First-principles data

Formula  System  Theory  Remark  Frozen-atom removal energy (to take neutral HfF far away with every atom frozen) [eV]
initially bare amorphous HfO2, then modified (O replaced by 2 F: 2.5 per nm²)  recoil ejection of HfF from the surface, kick along the outward normal to the group HfF as a whole with ligands that it shared with its neighbours, which has 3 Hf-O, 3 Hf-F and 1 F-Hf bonds to the surface and whose Hf lies 2.83 Å below the highest atom, 1.19 nm² cell at 0 K  HSE06 on r²SCAN geometries  not checked against measurements; a learned potential made the glass  21.01